Simulation summary

Q: What does r2SCAN give for an O vacancy (charge +1; the missing O was bonded to 2 In and 1 Ga; nearest metals In at 2.0 Å, In at 2.2 Å, Ga at 2.8 Å, Zn at 3.8 Å and Zn at 4.0 Å) in low-density amorphous structure of InGaZnO₄ at 5.53 grams per cubic centimetre (remark: not checked against measurements; a learned potential made the glass; this form is never the stable one in HSE06)?
A: The rms width of the whole ESR spectrum from In, Ga and H hyperfine coupling is 372.8 mT, the rms EPR linewidth ΔB_rms (whole pattern, In, Ga and H hyperfine structure, top-contributing nucleus left out) is 67.2 mT and the spin delocalization (participation ratio, fraction of the ~170-atom cell) is 0.042.